amorphous Al2O3 with 7.2 OH per nm², carrying the product of Mo(cht)(CO)3 → Mo(cht)(CO)2* + CO, reaction Mo(cht)(CO)2* + H2 → MoH(CO)2(cht·H)*, 1.11 nm² supercell by optB88-vdW//r²SCAN+rVV10 (remark: not checked against measurements; one patch of a glass that a learned potential made; the slab has a lower form) => reaction energy (from the separated reactants to the adsorbed products) 0.67 eV
gaseous Ti(O)H, name: hydridooxotitanium by ωB97M-V without VV10//ωB97X-D3(BJ) (remark: not checked against measurements) => mean static electronic polarizability 6.98 Å³